Ta5Cr [C2/m] was studied in r2SCAN + SOC, where its MAE per unit volume equals 0.27 MJ/m³ and its magneto-crystalline anisotropy energy E_MCA equals 0.17 meV per magnetic atom.
Within r2SCAN + SOC, V4Ru5Zn [P4/mmm, no. 123] is found to have a MAE per unit volume of 0.12 MJ/m³, a magneto-crystalline anisotropy energy E_MCA of 0.025 meV per magnetic atom and a net spin magnetization of 0.12 T.
RbCaInCl6 [P-31c, no. 163] was studied in r2SCAN+rVV10, where its magnitude of CQ(Ca) equals 0.764 MHz, its highest NQR transition frequency for Ca equals 0.164 MHz, its indium electric field gradient (Vzz) equals -0.46 ×10²¹ V/m², its ηQ(In) equals 0.00, its magnitude of CQ(In) equals 8.53 MHz and its highest NQR transition frequency for In equals 1.42 MHz.
Within r²SCAN, the 99Ru Mössbauer spectrum of Sc4Ru3Ga [R-3m] is found to have a site-averaged isomer shift δIS (rel. to Ru metal) of -0.08 mm/s.
UWB4 [Cmmm, no. 65] was studied in r²SCAN, where its average Bader volume of U equals 17.1 Å3, its average Bader volume of W equals 13.2 Å3 and its average Bader volume of B equals 8.3 Å3.
Cs4ScNp3S8 [R-3m, no. 166] was studied in r2SCAN+rVV10, where its 300 K effective density of valence-band states NV equals 5e+19 cm⁻³, its energy separation to the next valence band of the same spin equals 0.00 eV and its energy separation between the spin-up and spin-down valence-band maxima equals 2.17 eV.
Within r2SCAN+U, CaSnVF6 [P-31c, no. 163] is found to have a formation energy relative to the convex hull of 126 meV per atom, a ρ of 3.85 g/cm³ and an E_form (SOC) of -3.114 eV/atom.
Within r2SCAN+U shifted to the HSE06 gap, Cs2KCoF6 [Immm, no. 71] is found to have a static refractive index n(0) of 1.53, an ε∞ of 2.35, an index of refraction n for 589 nm light of 1.55, an Abbe number Vd of 49, a lowest photon energy with direct absorption coefficient α_dir ≥ 1 μm⁻¹ of 5.08 eV and a calculated absorption threshold measured from the band-gap energy of 0.96 eV.
Au2RuCl6 [C2/c, no. 15] was studied in r2SCAN+rVV10, where its volume per atom equals 24.1 Å³/atom.
Ba2Pd6GeBi [C2/m, no. 12] was studied in r²SCAN, where its spectral reflectance R(λ) at 450 nm equals 51 %, its spectral reflectance R(λ) at 550 nm equals 51 %, its spectral reflectance R(λ) at 633 nm equals 50 % and its spectral reflectance R(λ) at 650 nm equals 50 %.
Within r2SCAN+rVV10 shifted to the HSE06 gap, Ga2I3 [P21/c] is found to have a static refractive index n(0) of 2.36, an ε∞ of 5.59, an index of refraction n for 589 nm light of 2.54, a double refraction at long wavelengths of 0.047, a Δn(589 nm) of 0.069 and an Abbe number Vd of 9.5.
Within r²SCAN, Sc6Pt5Sn [P2/m, no. 10] is found to have a real part of the dielectric constant at a wavelength of 633 nm of -4.2 and an ε2 at 633 nm of 8.9.